ZnO (F-43m)
functional: PBE0@PBE
calculated E<sub>g</sub> (direct): 3.161 eV
experiment: band gap 3.27 eV (zinc blende)

PtIrAl<sub>2</sub> (I-4m2)
functional: DFT-LDA
average DOS within approximately ±0.2 eV of the Fermi level: 0.445 states/eV per atom
mean Fermi velocity ⟨v<sub>F</sub>⟩: 5.194 10⁵ m/s

Pb<sub>4</sub>SnTe<sub>5</sub> (R-3m), (0001) in-plane biaxial strain of -1%
functional: GFN1-xTB (tight binding)
E(ε) − E(0): 1.462 meV/atom
mean biaxial stress (tension positive): -0.731 GPa

TaRhPdAg (Pmmm)
functional: r2SCAN meta-GGA
remark: without LO-TO splitting
top zone-centre optical mode: 225 cm^-1

SnPb<sub>2</sub>O<sub>4</sub> (P1), (001) in-plane biaxial strain of +3%
functional: r²SCAN+rVV10
remark: without LO-TO splitting
top zone-centre optical mode: 648 cm^-1

InGa<sub>3</sub>AsBi<sub>3</sub> (Amm2), +1% (001) biaxial strain, out-of-plane dimension fixed
functional: r²SCAN+rVV10
calculated band gap E<sub>g</sub>: 0.00 eV

ZrTiTe<sub>4</sub> (C2/m)
functional: DFT-LDA
average DOS within approximately ±0.2 eV of the Fermi level: 0.412 states/eV per atom

Fr4ZnP2 (R-3m)
functional: HSE06 hybrid DFT
formation energy from the elements: -0.34 eV atom⁻¹

In3GaTe2SeS (Cm)
functional: r²SCAN+D3(BJ)
volume: 31.4 A^3/atom

Pd<sub>2</sub>In<sub>3</sub> (P-3m1), under uniaxial strain of +1% in the [11-20] direction
functional: HSE06 hybrid DFT
calculated band gap E<sub>g</sub>: 0.00 eV

SnZrHfBa3O9 (P3m1)
functional: MACE-MPA-0+D3(BJ) (machine-learned potential)
remark: without LO-TO splitting
top zone-centre optical mode: 748 cm^-1

MgZn<sub>2</sub>O<sub>3</sub> (Immm)
functional: rigid-ion Morse (force field)
volume: 9.2 A^3/atom